Calculated properties

SnV16S24 [P-31m] | r²SCAN | mean atomic volume 17 Å3/atom